First-principles data

| crystal | space group | system | theory | remark | result |
|---|---|---|---|---|---|
| monoclinic ZrO2 | P2_1/c, no. 14 | Te incorporated on the O sublattice, on O bonded to 3 Zr at 2.09 Å on average, magnetization 0 μB per cell at charge +2 and 1 μB per cell at charge +1, not the lowest-energy form at charge +1 | HISS | it has rearranged away from the named sites; one charge is never the lowest (negative U); such values missed their lab check | relaxation energy (charge +2, from the geometry of charge +1) 1.71 eV; Huang Rhys factor (charge +2, from the geometry of charge +1) 53; effective phonon energy (charge +2, along the +2/+1 configuration coordinate) 29 meV; relaxation energy (charge +1, from the geometry of charge +2) 1.69 eV; Huang Rhys factor (charge +1, from the geometry of charge +2) 63; effective phonon energy (charge +1, along the +2/+1 configuration coordinate) 24 meV |
| β-Si3N4 | P6_3/m, no. 176 | As incorporated on the N sublattice, N site, CN = 3 (Si), d_avg = 1.74 Å, M = 1 μB (q = -3), 0 μB (q = -4) | r2SCAN | it has rearranged away from the named sites; one charge is never the lowest (negative U); an unsure charge correction; such values missed their lab check | relaxation energy (charge -3, from the geometry of charge -4) 0.89 eV; Huang Rhys factor (charge -3, from the geometry of charge -4) 34; effective phonon energy (charge -3, along the -3/-4 configuration coordinate) 21 meV; relaxation energy (charge -4, from the geometry of charge -3) 0.95 eV; Huang Rhys factor (charge -4, from the geometry of charge -3) 31; effective phonon energy (charge -4, along the -3/-4 configuration coordinate) 25 meV |
| baddeleyite-type HfO2 | - | B incorporated on the Hf sublattice, N↑ − N↓ equivalent to 2 μB at q = +1 and 1 μB at q = 0 | HISS | it has rearranged away from the named sites; the same atoms are lower as another defect; such values missed their lab check | relaxation energy (charge +1, from the geometry of charge 0) 1.37 eV; Huang Rhys factor (charge +1, from the geometry of charge 0) 44; effective phonon energy (charge +1, along the +1/0 configuration coordinate) 27 meV; relaxation energy (charge 0, from the geometry of charge +1) 1.49 eV; Huang Rhys factor (charge 0, from the geometry of charge +1) 45; effective phonon energy (charge 0, along the +1/0 configuration coordinate) 29 meV |
| alpha-quartz SiO2 | P3221 | interstitial Au, net spin 1 μB at charge 0 and 0 μB at charge -1, in a metastable form at charge 0 | HISS | one charge is never the lowest (negative U); such values missed their lab check | relaxation energy (charge 0, from the geometry of charge -1) 1.02 eV; Huang Rhys factor (charge 0, from the geometry of charge -1) 31; effective phonon energy (charge 0, along the 0/-1 configuration coordinate) 24 meV; relaxation energy (charge -1, from the geometry of charge 0) 1.09 eV; Huang Rhys factor (charge -1, from the geometry of charge 0) 33; effective phonon energy (charge -1, along the 0/-1 configuration coordinate) 25 meV |
| diamond (C) | - | Ni substitutional, N↑ − N↓ equivalent to 1 μB at q = +1 and 2 μB at q = 0 | HSE06 | the spin is unsure; such values missed their lab check | relaxation energy (charge +1, from the geometry of charge 0) 0.21 eV; Huang Rhys factor (charge +1, from the geometry of charge 0) 4.5; effective phonon energy (charge +1, along the +1/0 configuration coordinate) 47 meV; relaxation energy (charge 0, from the geometry of charge +1) 0.21 eV; Huang Rhys factor (charge 0, from the geometry of charge +1) 4.3; effective phonon energy (charge 0, along the +1/0 configuration coordinate) 48 meV |
| GaN | - | Os incorporated on the Ga sublattice, N↑ − N↓ equivalent to 1 μB at q = +2 and 0 μB at q = +1 | DD-r²SCAN | such values missed their lab check | relaxation energy (charge +2, from the geometry of charge +1) 0.51 eV; Huang Rhys factor (charge +2, from the geometry of charge +1) 10; effective phonon energy (charge +2, along the +2/+1 configuration coordinate) 42 meV; relaxation energy (charge +1, from the geometry of charge +2) 0.53 eV; Huang Rhys factor (charge +1, from the geometry of charge +2) 11; effective phonon energy (charge +1, along the +2/+1 configuration coordinate) 42 meV |
| AlN | - | interstitial C atom, N↑ − N↓ equivalent to 1 μB at q = +1 and 2 μB at q = 0 | DD-r²SCAN | the spin is unsure; such values missed their lab check | relaxation energy (charge +1, from the geometry of charge 0) 1.16 eV; Huang Rhys factor (charge +1, from the geometry of charge 0) 18; effective phonon energy (charge +1, along the +1/0 configuration coordinate) 59 meV; relaxation energy (charge 0, from the geometry of charge +1) 1.07 eV; Huang Rhys factor (charge 0, from the geometry of charge +1) 15; effective phonon energy (charge 0, along the +1/0 configuration coordinate) 63 meV |
| InGaZnO4 | P2/m, no. 10 | Hf–vacancy defect pair (Hf_In–V_O), ordered cations, In site: 6 O, ⟨d⟩ = 2.19 Å, O site: 1 Ga + 3 In, ⟨d⟩ = 2.15 Å, M = 0 μB (q = +3) and 1 μB (q = +2) | r2SCAN | one charge is never the lowest (negative U); the pair isn't bound at some charges; such values missed their lab check | relaxation energy (charge +3, from the geometry of charge +2) 0.91 eV; Huang Rhys factor (charge +3, from the geometry of charge +2) 38; effective phonon energy (charge +3, along the +3/+2 configuration coordinate) 19 meV; effective phonon energy (charge +2, along the +3/+2 configuration coordinate) 16 meV; emission width at 0 K (hole capture at charge +2) 0.43 eV |